DFT results

NaAlS₂ [C2] by r2SCAN meta-GGA → density 1.453 g/cm³, mean distance to the nearest neighbour 2.398 Å, lattice constant a 5.755 Å, lattice constant b 13.56 Å, lattice constant c 6.685 Å, β of the conventional cell 90.02 °
Rb2TaNbO6 [Amm2] by DFT (PBEsol) → density 6.779 g/cm³, mean distance to the nearest neighbour 2.107 Å, lattice constant a 8.016 Å, lattice constant b 5.743 Å, lattice constant c 5.756 Å, mean distance from the Rb site to its 12 nearest neighbours 2.862 Å
TiW2N3 [P63mc] by r2SCAN meta-GGA → density 10.71 g/cm³, mean distance to the nearest neighbour 1.940 Å, lattice constant a 3.031 Å, lattice constant c 17.84 Å, mean distance from the W site to its 4 nearest neighbours 2.058 Å
Sn₂Ge₂STeSe₂ [Pm] by r2SCAN+rVV10 → density 5.567 g/cm³, mean distance to the nearest neighbour 2.627 Å, lattice constant a 4.581 Å, lattice constant b 3.990 Å, lattice constant c 11.43 Å, β of the conventional cell 90.53 °